First-principles data

NiGe3P4 (space group I-42m) / r²SCAN / field gradient Vzz (Ni): -0.04 ×10²¹ V/m² / field gradient's asymmetry (Ni): 0.00 / quadrupole coupling size (Ni): 0.165 MHz / highest NQR line (Ni): 0.083 MHz / field gradient Vzz (P): -7.25 ×10²¹ V/m² / field gradient's asymmetry (P): 0.04
GaPt3Ba4 (space group Pmm2) / r²SCAN / field gradient Vzz (Ga): 8.91 ×10²¹ V/m² / field gradient's asymmetry (Ga): 0.20 / quadrupole coupling size (Ga): 36.8 MHz / highest NQR line (Ga): 18.5 MHz
Rb2SiH2F4 (space group C2/m) / r²SCAN / field gradient Vzz (H): 1.20 ×10²¹ V/m² / field gradient's asymmetry (H): 0.09 / quadrupole coupling size (H): 0.083 MHz / highest NQR line (H): 0.064 MHz / field gradient Vzz (F): 10.2 ×10²¹ V/m² / field gradient's asymmetry (F): 0.09
Bi2GaLiK2 (space group Ibam) / r2SCAN+rVV10 / field gradient Vzz (Bi): -52.7 ×10²¹ V/m² / field gradient's asymmetry (Bi): 0.05 / quadrupole coupling size (Bi): 538 MHz / highest NQR line (Bi): 89.6 MHz
Zr3Te (space group I-4) / r²SCAN / field gradient Vzz (Te): 5.37 ×10²¹ V/m² / field gradient's asymmetry (Te): 0.80
KPb2C2O6F (space group P6_3/mmc) / r2SCAN+rVV10 / field gradient Vzz (K): -2.74 ×10²¹ V/m² / field gradient's asymmetry (K): 0.00 / quadrupole coupling size (K): 3.99 MHz / highest NQR line (K): 2.00 MHz / field gradient Vzz (Pb): 5.43 ×10²¹ V/m² / field gradient's asymmetry (Pb): 0.00
Bi2CaO5 (space group P2_1/c) / r²SCAN / field gradient Vzz (Ca): 2.60 ×10²¹ V/m² / field gradient's asymmetry (Ca): 0.82 / quadrupole coupling size (Ca): 2.56 MHz / highest NQR line (Ca): 0.509 MHz
GaInCu2Se4 (space group I-42m) / r²SCAN / field gradient Vzz (Cu): -0.95 ×10²¹ V/m² / field gradient's asymmetry (Cu): 0.00 / quadrupole coupling size (Cu): 5.05 MHz / highest NQR line (Cu): 2.53 MHz / field gradient Vzz (In): 2.50 ×10²¹ V/m² / field gradient's asymmetry (In): 0.00
InPt4Sc3 (space group R-3m) / r²SCAN / field gradient Vzz (In): 1.22 ×10²¹ V/m² / field gradient's asymmetry (In): 0.00 / quadrupole coupling size (In): 22.7 MHz / highest NQR line (In): 3.78 MHz
Np3Cs4Si4O17 (space group C2/m) / r2SCAN+U / field gradient Vzz (Si): 2.15 ×10²¹ V/m² / field gradient's asymmetry (Si): 0.29
RhCa3 (space group Cmcm) / r2SCAN+rVV10 / field gradient Vzz (Rh): 1.71 ×10²¹ V/m² / field gradient's asymmetry (Rh): 0.46
Pd3Au4Zn2 (space group C2/m) / r²SCAN / field gradient Vzz (Zn): -3.43 ×10²¹ V/m² / field gradient's asymmetry (Zn): 0.16 / quadrupole coupling size (Zn): 10.1 MHz / highest NQR line (Zn): 3.02 MHz